DFT results

tetragonal GeSi2 in I-4m2, No. 119, [001] axis strained uniaxially by +2% by DFT-PBE => hole mass (harmonic mean over directions) 0.159 m_e
Cd3SiO5 in P4/nmm, +1% biaxial strain in the (001) plane by DFT-PBEsol => energy relative to the unstrained cell 0.879 meV/atom, mean in-plane stress, positive in tension 1.196 GPa
PbAuOF in P4/nmm by RPBE (remark: doubtful) => density of states within about 0.2 eV of the Fermi level 0.146 states/eV per atom
hexagonal GaRu2 in P63/mmc, No. 194 by DFT (LDA) (remark: doubtful: it includes the strain energy of another functional's geometry) => formation energy 0.10 eV per atom